First-principles data

hybrid DFT (HSE06) predicts that the complex formed by substitutional Sr on the Hf site and substitutional Si on the Hf site (Sr(Hf)–Si(Hf)) in m-hafnium oxide (charge -1, spin 1/2, about C1 symmetry, nucleus: Hf with 7 O at 1.99 to 2.27 Å, 2.16 Å from the atom with the most spin) (remark: this charge is never the stable one; the isotropic part lacks core polarization) has a smallest-magnitude principal value of the ¹⁷⁷Hf hyperfine tensor of -18.1 MHz, a principal component of A(¹⁷⁷Hf) with the second-largest magnitude of -19.5 MHz and a ¹⁷⁷Hf A-tensor eigenvalue of largest magnitude of -21.1 MHz.
RPBE//rev-vdW-DF2 gives CH2CHCH(CH2)O(ads) → CH2CCH(CH2)O(ads) + H(ads) on the Rh(100) surface an E_TS − E_IS, with the adsorbed reactant as initial state of 0.93 eV.
PBEsol on r2SCAN geometries gives an extra Co atom in silicon-rich hydrogenated amorphous silicon nitride (SiN:H) with 13% H (charge 0, mean over cells' lowest sites) (remark: not checked against measurements; the glass is a bond-switching model; the glass settled further in some cells; this method may prefer other sites) a heat of solution relative to bulk Co of 1.36 eV and a solution energy relative to a free cobalt atom of -4.46 eV.
DFT (r2SCAN) predicts that Mg at the Rh(111)/TiN(111) coincidence interface with N-terminated TiN (preferred site, area per solute 1.00 nm², surface cell ratio 16:13, relative rotation 13.9°, residual TiN strain -0.4% / -0.4%) (remark: an idealized interface, with no sites tried inside the TiN) has a nearest N neighbour distance from the Mg solute of 2.14 Å, a nearest Rh neighbour distance from the Mg solute of 2.62 Å, a Bader charge of the magnesium solute of 1.67 e and a magnesium solute atomic volume from Voronoi analysis of 12.8 Å^3.
RPBE on r2SCAN geometries gives solute La atoms in rhenium (P63/mmc, no. 194) (remark: the same calculation in r2SCAN missed its lab check on differences between solutes; may not be converged with the cell's size; this route is in doubt) an equilibrium activation energy for diffusion by the vacancy mechanism, relative to its most stable site of 3.71 eV.
ωB97X-D3(BJ) predicts that the gas-phase oxidative addition Rh(acac) + Cl2 → Rh(acac)Cl2 (acac: acetylacetonate) has a r_Cl–Cl (reacting bond, reactant 2) of 1.98 Å, an order of the reacting chlorine-chlorine bond in the second reactant from Mayer analysis of 1.10 and a reaction-site Cl charge in the second reactant from Hirshfeld population analysis of 0 e.
G₀W₀@r2SCAN + r2SCAN relaxation energies gives substitutional Mo on the Zn site (Mo(Zn)) in ordered Mg0.5Zn0.5O (Pmc21, no. 26) (chemically ordered alloy) (remark: less sure for a partly filled d or f shell; an unsure finite-size correction; the host's gap may be too narrow; not converged with the cell's size; not checked against measurements) a transition level (4+/3+) above E_v of 0.58 eV.
HSE06 on r2SCAN geometries gives an O atom (bonded to 3 In and 1 Zn; to 3 In without the defect; 3.62 Å from the defect) at interstitial H (charge -1; as a hydroxyl; nearest metals Ga at 2.7 Å, Zn at 2.7 Å, In at 2.8 Å, In at 3.0 Å and In at 3.2 Å) in amorphous In-Ga-Zn oxide (In:Ga:Zn = 10:1:1) (remark: such values missed their lab check; a learned potential made the glass; it may ionize in a larger cell; metals trap two of the electrons, and in HSE06 such forms are almost never as stable as charge +1; includes a lasting rearrangement of the glass) an electric quadrupole coupling constant C_Q of the O-17 nucleus of 1.77 MHz.
HSE06 ΔSCF gives an O atom (bonded to 1 In at 2.07 Å, 1 Hf at 2.07 Å and 2 Zn at 2.18 to 2.25 Å; bonded to the added Hf; 2.5 Å into the amorphous InGaZnO4 from the interface) at Hf on Ga's site with added H (charge +2; 2.3 Å into the amorphous InGaZnO4 from the interface) in a stack of HfO2 on InGaZnO4 (both amorphous) (remark: atoms' shifts narrowly missed their lab check; one small model of the interface; includes a wider rearrangement of the stack) a ΔE_B(O 1s) relative to the same atom in the defect-free system of 0.84 eV.
DFT (r2SCAN) gives an extra O atom in amorphous W64B20N16 (in one cell, at the highest saddle of the easiest endless path, with nearby atoms W 1.97, W 2.03, W 2.18 Å away, without zero-point energy) (remark: not checked against measurements; an unconverged hop may be higher; for H in metallic glasses such barriers are mostly above the measured ones; a learned potential made the glass) an E_a,perm (per atom, vs. triplet O2 gas) of -0.44 eV.
r2SCAN+rVV10 predicts that a 2-ML-thick Cu film grown pseudomorphically on W(110) (remark: the added element's arrangement is assumed) has a vacuum work function of 4.23 eV.
LAK on r2SCAN geometries gives an O atom (bonded to 3 Ga at 1.85 to 1.89 Å) in amorphous Ga-Zn mixed oxide with a molar Ga-to-Zn ratio of 2:1 (non-defective cell, melt-quench realization 5) (remark: such values missed their lab check; a learned potential made the glass) an electric quadrupole coupling constant C_Q of the O-17 nucleus of 5.85 MHz.